* Pd6NiAg (space group P4/mmm), -0.5% uniaxial strain along [001]: DFT-PBEsol strain energy 0.121 meV/atom, tension-positive uniaxial stress -0.494 GPa